Compound  Space group  System  Method  Remark  net spin magnetisation per cell [μB]  Maximum spin magnetic moment on a single atom [μB]
Li₂O  P4₂/mnm  P_{O}, 1-in-8 replacement  AK13  -  1  0.385
CdCrF₆  R3̄  Bi_{Cd}, 1-in-4 replacement  LDA+U  -  9  2.273
ordered Mg₀.₂₅Cd₀.₇₅Te  Pm  neutral V_{Cd} (site 3 of 3), 32-atom host supercell  r²SCAN+rVV10  doubtful: the moment doesn't fit the electron count, so bands are partly filled on this k-mesh  1.25  0.191
half-Heusler TiPtGe  F-43m  Lu substituting for Ti, 1 in 8  WC  doubtful  0.287  0.036